Formula	Functional	Remark	Ead, free-atom reference (negative for exothermic adsorption) [eV]
a single Cu adatom on Cu(111) with Ta in a quarter of its top layer	RPBE	the same calculation in r2SCAN+rVV10 missed its lab check on metal adatoms; the added element's arrangement is assumed	-2.469
a single Mo adatom on one layer of pseudomorphic W on Ru(0001)	DFT-PBEsol	the same calculation in r2SCAN+rVV10 missed its lab check on metal adatoms; the added element's arrangement is assumed	-6.300